{"formula": "ZrVAs", "sg": "I4/mmm, tetragonal", "xc": "DFT-r2SCAN", "net magnetization [μ_B/atom]": 0.00}
{"formula": "Rb2Ir3NbO12", "sg": "C2, monoclinic", "xc": "DFT-r2SCAN", "net magnetization [μ_B/atom]": 0.00}
{"formula": "Rb4Ce3US8", "sg": "R-3m, rhombohedral", "xc": "r2SCAN+rVV10", "net magnetization [μ_B/atom]": 0.38}
{"formula": "C16H28N2NiO8", "sg": "P-1, triclinic", "xc": "r2SCAN+rVV10", "net magnetization [μ_B/atom]": 0.04}
{"formula": "RbBaMnO4", "sg": "Pnma, orthorhombic", "xc": "r2SCAN+U", "net magnetization [μ_B/atom]": 0.29}
{"formula": "LaCr3(BO3)4", "sg": "R32, rhombohedral", "xc": "r2SCAN+U", "net magnetization [μ_B/atom]": 0.45}
{"formula": "Cs4Fe2O5", "sg": "C2/c, monoclinic", "xc": "r2SCAN+U", "net magnetization [μ_B/atom]": 0.00}
{"formula": "Co2PdPt", "sg": "P4/nmm, tetragonal", "xc": "DFT-r2SCAN", "net magnetization [μ_B/atom]": 1.17}
{"formula": "CrPd6Au5", "sg": "P2/m, monoclinic", "xc": "DFT-r2SCAN", "net magnetization [μ_B/atom]": 0.00}
{"formula": "YFe4Al8", "sg": "I4/mmm, tetragonal", "xc": "DFT-r2SCAN", "net magnetization [μ_B/atom]": 0.54}
{"formula": "Nb2VCo9", "sg": "P4/mmm, tetragonal", "xc": "DFT-r2SCAN", "net magnetization [μ_B/atom]": 0.45}
{"formula": "La6Co13Sn", "sg": "I4/mcm, tetragonal", "xc": "DFT-r2SCAN", "net magnetization [μ_B/atom]": 1.04}